the reaction CHCHC(O)CHCHC* → CCHCHC(O)CHC* + H* on Mo(110); harmonic transition-state theory on r2SCAN+rVV10//rev-vdW-DF2 (remark: the same calculation in rev-vdW-DF2 missed its lab check on barriers); log10(k_1/s⁻¹), forward step, T = 200 °C: 6.5; log10(k_1/s⁻¹), forward step, T = 300 °C: 7.7; log10(k_1/s⁻¹), forward step, T = 400 °C: 8.5; log₁₀(k_−1/s⁻¹), reverse step, per site with θ = 1 for each reacting adsorbate, T = 300 °C: 4.5